Task: estimate the r2SCAN result for an O atom (bonded to 4 Zn; 3.17 Å from the defect) at an O vacancy holding one H (charge -1; as H on metal; the missing O was bonded to 4 Zn; nearest metals Zn at 1.8 Å, Zn at 1.9 Å, Zn at 2.1 Å, Zn at 2.7 Å and Zn at 3.1 Å) in amorphous In-Zn oxide (In:Zn = 1:5) (remark: not checked against measurements; a learned potential made the glass; it may ionize in a larger cell; metals trap two of the electrons, and in HSE06 such forms are almost never as stable as charge +1; without the cell's charged background, about 0.2 eV higher per unit of positive charge; with the core hole its sign may differ).
Answer: initial-state O 1s core-level shift (CLS) from the mean O binding energy in the defect-free film 0.41 eV and O 1s BE shift (initial state only, same atom, defective minus pristine) 0.13 eV

Q: What does r2SCAN give for an O atom (of a hydroxyl; neighbours Ga at 1.94 Å (which has 5 O), Zn at 2.25 Å (5 O), In at 2.39 Å (5 O); H at 0.969 Å; 0.97 Å from the defect) at an O vacancy holding two H (charge +2; as one H on metal and a hydroxyl; the missing O was bonded to 3 In and 1 Zn; nearest metals In at 2.0 Å, In at 2.3 Å, In at 2.4 Å, Zn at 2.4 Å and Zn at 3.0 Å) in a-InGaZnO4 (remark: not checked against measurements; a learned potential made the glass; without the cell's charged background, about 0.2 eV higher per unit of positive charge; with the core hole its sign may differ)?
A: The initial-state O 1s core-level shift (CLS) from the mean O binding energy in the defect-free film is 1.26 eV and the O 1s BE shift (initial state only, same atom, defective minus pristine) is 1.65 eV.

Task: estimate the r2SCAN result for an O atom (bonded to 3 Ga; 3.32 Å from the defect) at interstitial H (charge +1; as a hydroxyl; nearest metals Ga at 2.4 Å, Ga at 2.5 Å, In at 2.5 Å, Ga at 2.8 Å and Ga at 2.9 Å) in amorphous ternary oxide containing indium and gallium in a mole ratio of 1 to 5 (remark: not checked against measurements; a learned potential made the glass; without the cell's charged background, about 0.2 eV higher per unit of positive charge; with the core hole its sign may differ).
Answer: initial-state O 1s core-level shift (CLS) from the mean O binding energy in the defect-free film 0.28 eV and O 1s BE shift (initial state only, same atom, defective minus pristine) 0.38 eV

Q: What does r2SCAN give for an O atom (bonded to 4 Zn; 3.07 Å from the defect) at an O vacancy holding one H (charge -1; as H on metal; the missing O was bonded to 1 Ga and 3 Zn; nearest metals Zn at 1.4 Å, Zn at 1.4 Å, Zn at 1.6 Å, Zn at 3.4 Å and Zn at 3.4 Å) in amorphous In-Ga-Zn oxide (In:Ga:Zn = 1:3:6) (remark: not checked against measurements; a learned potential made the glass; metals trap two of the electrons, and in HSE06 such forms are almost never as stable as charge +1; without the cell's charged background, about 0.2 eV higher per unit of positive charge; with the core hole its sign may differ)?
A: The initial-state O 1s core-level shift (CLS) from the mean O binding energy in the defect-free film is -0.17 eV and the O 1s BE shift (initial state only, same atom, defective minus pristine) is 0.09 eV.

Q: What does r2SCAN give for an O atom (bonded to 2 In and 1 Ga; 2.78 Å from the defect) at an O vacancy holding two H (charge +2; as one H on metal and a hydroxyl; the missing O was bonded to 3 In and 1 Zn; nearest metals In at 1.9 Å, In at 2.3 Å, Zn at 2.6 Å, In at 2.8 Å and In at 3.4 Å) in amorphous In-Ga-Zn oxide (In:Ga:Zn = 10:1:1) (remark: not checked against measurements; a learned potential made the glass; without the cell's charged background, about 0.2 eV higher per unit of positive charge; with the core hole its sign may differ)?
A: The initial-state O 1s core-level shift (CLS) from the mean O binding energy in the defect-free film is 0.17 eV and the O 1s BE shift (initial state only, same atom, defective minus pristine) is 0.29 eV.

Q: What does r2SCAN give for an O atom (bonded to 2 Ga and 1 Zn; 3.09 Å from the defect) at an O vacancy holding one H (charge +1; as H on metal; the missing O was bonded to 2 Ga and 2 Zn; nearest metals Ga at 1.8 Å, Zn at 2.1 Å, Ga at 2.4 Å, Zn at 2.6 Å and Ga at 3.4 Å) in amorphous ternary oxide containing gallium and zinc in a mole ratio of 2 to 1 (remark: not checked against measurements; a learned potential made the glass; without the cell's charged background, about 0.2 eV higher per unit of positive charge; with the core hole its sign may differ)?
A: The initial-state O 1s core-level shift (CLS) from the mean O binding energy in the defect-free film is 0.70 eV and the O 1s BE shift (initial state only, same atom, defective minus pristine) is 0.22 eV.

Q: What does r2SCAN give for an O atom (bonded to 3 Ga; 2.80 Å from the defect) at interstitial H (charge -1; as a hydroxyl; nearest metals Ga at 2.4 Å, Ga at 2.4 Å, Zn at 2.9 Å, Ga at 2.9 Å and Ga at 3.3 Å) in amorphous ternary oxide containing gallium and zinc in a mole ratio of 5 to 1 (remark: not checked against measurements; a learned potential made the glass; metals trap two of the electrons, and in HSE06 such forms are almost never as stable as charge +1; without the cell's charged background, about 0.2 eV higher per unit of positive charge; with the core hole its sign may differ)?
A: The initial-state O 1s core-level shift (CLS) from the mean O binding energy in the defect-free film is -0.28 eV and the O 1s BE shift (initial state only, same atom, defective minus pristine) is 0.19 eV.

Task: estimate the r2SCAN result for an O atom (bonded to 1 Ga and 3 Zn; 3.77 Å from the defect) at interstitial H (charge -1; as a hydroxyl; nearest metals Zn at 2.4 Å, Zn at 2.5 Å, In at 2.6 Å, In at 2.6 Å and In at 2.7 Å) in amorphous InGaZnO_x (In/Ga/Zn molar ratio 2/1/3) (remark: not checked against measurements; a learned potential made the glass; metals trap two of the electrons, and in HSE06 such forms are almost never as stable as charge +1; includes a lasting rearrangement of the glass; without the cell's charged background, about 0.2 eV higher per unit of positive charge; with the core hole its sign may differ).
Answer: initial-state O 1s core-level shift (CLS) from the mean O binding energy in the defect-free film -0.02 eV and O 1s BE shift (initial state only, same atom, defective minus pristine) -0.19 eV

Task: estimate the r2SCAN result for an O atom (bonded to 3 Ga; 3.15 Å from the defect) at an O vacancy (charge +2; the missing O was bonded to 3 Ga; nearest metals Ga at 2.6 Å, Ga at 2.8 Å, Ga at 2.8 Å, Ga at 3.0 Å and Ga at 3.2 Å) in a-Ga2O3 (remark: not checked against measurements; a learned potential made the glass; without the cell's charged background, about 0.2 eV higher per unit of positive charge; with the core hole its sign may differ).
Answer: initial-state O 1s core-level shift (CLS) from the mean O binding energy in the defect-free film 0.51 eV and O 1s BE shift (initial state only, same atom, defective minus pristine) -0.10 eV

Q: What does r2SCAN give for an O atom (bonded to 2 In and 2 Zn; 3.69 Å from the defect) at an O vacancy (charge +2; the missing O was bonded to 1 In and 2 Ga; nearest metals Ga at 2.6 Å, In at 2.7 Å, Ga at 2.8 Å, Zn at 3.3 Å and Ga at 3.3 Å) in amorphous InGaZnO_x (In/Ga/Zn molar ratio 2/1/2) (remark: not checked against measurements; a learned potential made the glass; without the cell's charged background, about 0.2 eV higher per unit of positive charge; with the core hole its sign may differ)?
A: The initial-state O 1s core-level shift (CLS) from the mean O binding energy in the defect-free film is 0.35 eV and the O 1s BE shift (initial state only, same atom, defective minus pristine) is 0.09 eV.

Task: estimate the r2SCAN result for an O atom (of a hydroxyl; neighbours In at 2.10 Å (which has 5 O), In at 2.24 Å (6 O); H at 0.982 Å; 0.98 Å from the defect) at interstitial H (charge -1; as a hydroxyl; nearest metals In at 2.5 Å, In at 2.5 Å, In at 2.8 Å, In at 3.0 Å and In at 3.1 Å) in amorphous ternary oxide containing indium and gallium in a mole ratio of 3 to 1 (remark: not checked against measurements; a learned potential made the glass; it may ionize in a larger cell; metals trap two of the electrons, and in HSE06 such forms are almost never as stable as charge +1; includes a lasting rearrangement of the glass; without the cell's charged background, about 0.2 eV higher per unit of positive charge; with the core hole its sign may differ).
Answer: initial-state O 1s core-level shift (CLS) from the mean O binding energy in the defect-free film 0.06 eV and O 1s BE shift (initial state only, same atom, defective minus pristine) 0.38 eV

Task: estimate the r2SCAN result for an O atom (bonded to 1 In, 1 Ga and 2 Zn; 2.99 Å from the defect) at an O vacancy holding two H (charge 0; as two H on metals; the missing O was bonded to 1 Ga and 2 Zn; nearest metals Zn at 1.8 Å, Zn at 1.9 Å, Ga at 2.4 Å, Zn at 3.3 Å and Ga at 3.3 Å) in amorphous InGaZnO_x (In/Ga/Zn molar ratio 1/1/4) (remark: not checked against measurements; a learned potential made the glass; with the core hole its sign may differ).
Answer: initial-state O 1s core-level shift (CLS) from the mean O binding energy in the defect-free film -0.29 eV and O 1s BE shift (initial state only, same atom, defective minus pristine) 0.04 eV

Q: What does r2SCAN give for an O atom (bonded to 1 In and 3 Zn; 3.87 Å from the defect) at an O vacancy holding one H (charge +1; as H on metal; the missing O was bonded to 3 In and 1 Zn; nearest metals Zn at 2.0 Å, In at 2.1 Å, In at 2.2 Å, In at 2.7 Å and Zn at 2.8 Å) in amorphous ternary oxide containing indium and zinc in a mole ratio of 1 to 3 (remark: not checked against measurements; a learned potential made the glass; without the cell's charged background, about 0.2 eV higher per unit of positive charge; with the core hole its sign may differ)?
A: The initial-state O 1s core-level shift (CLS) from the mean O binding energy in the defect-free film is 0.42 eV and the O 1s BE shift (initial state only, same atom, defective minus pristine) is 0.00 eV.

Task: estimate the r2SCAN result for an O atom (bonded to 1 In and 3 Ga; 3.33 Å from the defect) at interstitial H (charge -1; as a hydroxyl; nearest metals Ga at 2.5 Å, Ga at 2.6 Å, Ga at 2.6 Å, Ga at 2.6 Å and In at 2.6 Å) in amorphous In-Ga-Zn oxide (In:Ga:Zn = 1:2:1) (remark: not checked against measurements; a learned potential made the glass; metals trap two of the electrons, and in HSE06 such forms are almost never as stable as charge +1; without the cell's charged background, about 0.2 eV higher per unit of positive charge; with the core hole its sign may differ).
Answer: initial-state O 1s core-level shift (CLS) from the mean O binding energy in the defect-free film 0.06 eV and O 1s BE shift (initial state only, same atom, defective minus pristine) 0.27 eV

Q: What does r2SCAN give for an O atom (bonded to 3 In and 1 Ga; 3.21 Å from the defect) at interstitial H (charge +1; as a hydroxyl; nearest metals Zn at 2.3 Å, In at 2.6 Å, In at 2.7 Å, In at 2.9 Å and In at 2.9 Å) in amorphous InGaZnO_x (In/Ga/Zn molar ratio 2/1/1) (remark: not checked against measurements; a learned potential made the glass; without the cell's charged background, about 0.2 eV higher per unit of positive charge; with the core hole its sign may differ)?
A: The initial-state O 1s core-level shift (CLS) from the mean O binding energy in the defect-free film is -0.47 eV and the O 1s BE shift (initial state only, same atom, defective minus pristine) is 0.12 eV.

Q: What does r2SCAN give for an O atom (bonded to 2 In and 1 Zn; 3.87 Å from the defect) at interstitial H (charge +1; as a hydroxyl; nearest metals Ga at 2.5 Å, Zn at 2.6 Å, Zn at 2.6 Å, Ga at 2.7 Å and In at 2.7 Å) in amorphous InGaZnO_x (In/Ga/Zn molar ratio 1/1/2) (remark: not checked against measurements; a learned potential made the glass; without the cell's charged background, about 0.2 eV higher per unit of positive charge; with the core hole its sign may differ)?
A: The initial-state O 1s core-level shift (CLS) from the mean O binding energy in the defect-free film is -0.51 eV and the O 1s BE shift (initial state only, same atom, defective minus pristine) is 0.11 eV.

Task: estimate the r2SCAN result for an O atom (bonded to 3 Ga; 2.92 Å from the defect) (the higher in shift of 2 such) at an O vacancy holding two H (charge +2; as one H on metal and a hydroxyl; the missing O was bonded to 1 In and 2 Ga; nearest metals Ga at 1.8 Å, In at 2.1 Å, Ga at 2.2 Å, In at 3.3 Å and Ga at 3.6 Å) in amorphous ternary oxide containing indium and gallium in a mole ratio of 1 to 2 (remark: not checked against measurements; a learned potential made the glass; the structure isn't a minimum in HSE06; without the cell's charged background, about 0.2 eV higher per unit of positive charge; with the core hole its sign may differ).
Answer: initial-state O 1s core-level shift (CLS) from the mean O binding energy in the defect-free film 0.52 eV and O 1s BE shift (initial state only, same atom, defective minus pristine) 0.14 eV

Q: What does r2SCAN give for an O atom (bonded to 3 In and 1 Zn; 3.18 Å from the defect) at an O vacancy (charge 0; the missing O was bonded to 1 In, 1 Ga and 2 Zn; nearest metals Ga at 1.7 Å, Zn at 1.9 Å, Zn at 2.0 Å, In at 2.9 Å and Ga at 3.2 Å) in amorphous InGaZnO_x (In/Ga/Zn molar ratio 4/2/3) (remark: not checked against measurements; a learned potential made the glass; with the core hole its sign may differ)?
A: The initial-state O 1s core-level shift (CLS) from the mean O binding energy in the defect-free film is 0.15 eV and the O 1s BE shift (initial state only, same atom, defective minus pristine) is 0.00 eV.

Task: estimate the r2SCAN result for an O atom (bonded to 1 Ga and 3 Zn; 3.96 Å from the defect) at interstitial H (charge -1; as a hydroxyl; nearest metals Zn at 2.4 Å, Ga at 2.4 Å, Zn at 2.4 Å, Zn at 2.7 Å and Zn at 2.7 Å) in amorphous ternary oxide containing gallium and zinc in a mole ratio of 1 to 2 (remark: not checked against measurements; a learned potential made the glass; metals trap two of the electrons, and in HSE06 such forms are almost never as stable as charge +1; without the cell's charged background, about 0.2 eV higher per unit of positive charge; with the core hole its sign may differ).
Answer: initial-state O 1s core-level shift (CLS) from the mean O binding energy in the defect-free film 0.04 eV and O 1s BE shift (initial state only, same atom, defective minus pristine) -0.36 eV

Q: What does r2SCAN give for an O atom (bonded to 2 In and 1 Zn; to 2 In and 2 Zn without the defect; 3.53 Å from the defect) at interstitial H (charge -1; as H on metal; nearest metals Zn at 1.6 Å, In at 2.3 Å, In at 2.5 Å, Zn at 2.8 Å and In at 3.1 Å) in amorphous ternary oxide containing indium and zinc in a mole ratio of 1 to 2 (remark: not checked against measurements; a learned potential made the glass; the structure isn't a minimum in HSE06; usually not the lowest form at this charge; includes a lasting rearrangement of the glass; without the cell's charged background, about 0.2 eV higher per unit of positive charge; with the core hole its sign may differ)?
A: The initial-state O 1s core-level shift (CLS) from the mean O binding energy in the defect-free film is -0.18 eV and the O 1s BE shift (initial state only, same atom, defective minus pristine) is -0.20 eV.

Task: estimate the PBEsol on HSE06 geometries result for the model's only O atom bonded to three Al and one Hf in the amorphous Al2O3 in a stack of o-phase Hf0.5Zr0.5O2(100) on an amorphous Al2O3 layer (remark: atoms' shifts narrowly missed their lab check; one small model of the interface; the alloy is an ordered stand-in; includes this model's interface dipole).
Answer: initial-state O 1s binding-energy shift (relative to the mean line inside the orthorhombic Hf0.5Zr0.5O2) 0.14 eV

Task: estimate the r2SCAN result for an O atom (bonded to 4 In; 2.49 Å from the defect) at an O vacancy (charge +2; the missing O was bonded to 4 In; nearest metals In at 2.3 Å, In at 2.4 Å, In at 2.5 Å, In at 2.6 Å and In at 3.6 Å) in amorphous InGaZnO_x (In/Ga/Zn molar ratio 3/1/1) (remark: not checked against measurements; a learned potential made the glass; without the cell's charged background, about 0.2 eV higher per unit of positive charge; with the core hole its sign may differ).
Answer: initial-state O 1s core-level shift (CLS) from the mean O binding energy in the defect-free film 0.21 eV and O 1s BE shift (initial state only, same atom, defective minus pristine) 0.53 eV

Q: What does r2SCAN give for an O atom (bonded to 4 In; 2.86 Å from the defect) at interstitial H (charge -1; as a hydroxyl; nearest metals In at 2.5 Å, Ga at 2.5 Å, In at 2.6 Å, In at 2.6 Å and In at 2.9 Å) in amorphous ternary oxide containing indium and gallium in a mole ratio of 2 to 1 (remark: not checked against measurements; a learned potential made the glass; it may ionize in a larger cell; metals trap two of the electrons, and in HSE06 such forms are almost never as stable as charge +1; includes a lasting rearrangement of the glass; without the cell's charged background, about 0.2 eV higher per unit of positive charge; with the core hole its sign may differ)?
A: The initial-state O 1s core-level shift (CLS) from the mean O binding energy in the defect-free film is 0.05 eV and the O 1s BE shift (initial state only, same atom, defective minus pristine) is 0.03 eV.

Task: estimate the r2SCAN result for an O atom (bonded to 4 Zn; 3.37 Å from the defect) at an O vacancy holding one H (charge +1; as H on metal; the missing O was bonded to 4 Zn; nearest metals Zn at 1.8 Å, Zn at 1.9 Å, Zn at 1.9 Å, Zn at 2.7 Å and Ga at 3.8 Å) in amorphous ternary oxide containing gallium and zinc in a mole ratio of 1 to 5 (remark: not checked against measurements; a learned potential made the glass; without the cell's charged background, about 0.2 eV higher per unit of positive charge; with the core hole its sign may differ).
Answer: initial-state O 1s core-level shift (CLS) from the mean O binding energy in the defect-free film 0.24 eV and O 1s BE shift (initial state only, same atom, defective minus pristine) 0.08 eV